HSE gives a defect pair of silicon-site hafnium and silicon-site boron in low quartz (SiO2) (energetically preferred configuration in each charge state) (remark: the supercell may bias an open shell's anisotropy; it may have changed its form; not checked against measurements) an ε(0/-1) − E_VBM at +2% biaxial (001) strain of 1.977 eV.